DFT results

crystal; space group; system; method; remark; result
Ti2Ru4PtAl3; R3m, #160; -; PBEsol; -; lowest Γ-point phonon frequency excluding acoustic modes (imaginary reported as negative) 114.1 cm⁻¹
CuAgBiO4; P-1; -; r2SCAN; -; net magnetization 0.1 μ_B/atom
TiMoVO6(100); P42nm, #102; film thickness 7.0 Å; r2SCAN; -; surface energy γ 0.8 J/m^2
β-Li3TaO4; C2/c, #15; Pt on the Li site (Pt_Li) (site 3 of 3), 1 out of 12; BEEF-vdW; -; calculated energy gap between occupied and unoccupied states 0.379 eV
Ba2Hf3O8(110); C2/m, #12; film thickness 17.1 Å; HSE06; -; conduction band minimum below the vacuum level 1.0 eV
ordered W0.25Mo0.75(110); Fm-3m, #225; film thickness 4.4 Å; r2SCAN; -; E_vac − EF 4.4 eV
Na2SnF6; P-31m, #162; O on the F site (O_F), 1 out of 36; r2SCAN+D3(BJ)-ATM; -; energy of substitution 3.7 eV
NbIrNiZn; I-4m2, #119; Cu on the Ni site (Cu_Ni), 1 out of 8; HSE06; doubtful: it includes the strain energy of another functional's geometry; energy of substitution 0.9 eV